DFT results

Compound, Symmetry, System, Method, Energy relative to the unstrained cell [meV/atom], "Mean in-plane stress, positive in tension [GPa]"
ordered Sr0.5Ca0.5Y2O4, "Amm2, orthorhombic", +2.4% biaxial strain in the (001) plane, r²SCAN, 11.38, 5.275
ZrMoSi, "Pnma, orthorhombic", +1% biaxial strain in the (100) plane, PET-OMat-S (machine-learned potential), 3.339, 3.043